First-principles data

[r²SCAN] Sc8CoNi2 (space group C2/m): magnetic moment per atom = 0.0 μB per atom
[r²SCAN] AlCMn2Y (space group No. 63): principal EFG component V_zz at the Al site = -1.62 ×10²¹ V/m², EFG asymmetry parameter η at the Al site = 0.64, Al quadrupolar coupling constant C_Q (absolute value) = 5.73 MHz, highest nuclear quadrupole resonance frequency of aluminum = 1.61 MHz, principal EFG component V_zz at the C site = -2.91 ×10²¹ V/m², EFG asymmetry parameter η at the C site = 0.51
[r²SCAN] AgF8Tl2 (space group No. 12): F 2p orbital occupancy per atom = 5.6, occupied F 2p band center relative to the valence band maximum = -2.89 eV
[r²SCAN] Ge2HfRh (space group No. 55): average net Bader charge per Hf atom = 1.55 e, average net Bader charge per Rh atom = -0.75 e, average net Bader charge per Ge atom = -0.40 e
[r²SCAN] ErNi10Si2 (space group No. 129): Er 5d orbital occupancy per atom = 2.4, barycentre of the filled part of the Er 5d band referenced to the Fermi energy = -3.07 eV, Ni 3d orbital occupancy per atom = 8.9, barycentre of the filled part of the Ni 3d band referenced to the Fermi energy = -1.96 eV, Si 3p orbital occupancy per atom = 3.1, barycentre of the filled part of the Si 3p band referenced to the Fermi energy = -4.84 eV
[r2SCAN+U] CuFe3O16P4 (space group No. 6): Curie temperature = 217 K, mean-field transition temperature T_MF = 449 K, T_CW = -300 K, spin-wave bandwidth = 131 meV, spin-wave stiffness = 397 meV Å², exchange stiffness constant = 1.8 pJ/m
[r2SCAN+rVV10] Bi3K3S8U (space group No. 166): cell volume per atom = 28 Å³/atom
[r2SCAN shifted to the HSE06 gap] Tl3Al13S21 (space group Cm): photon energy at which the direct absorption coefficient reaches 1 μm⁻¹ = 4.27 eV, calculated absorption edge offset above E_g = 0.19 eV, photon energy at which the direct absorption coefficient reaches 10 μm⁻¹ = 4.65 eV, α_direct at λ = 589 nm = 0.00 per μm, ideal solar conversion efficiency of a 0.5 micron thick PV cell without phonon-assisted absorption = 0.0 %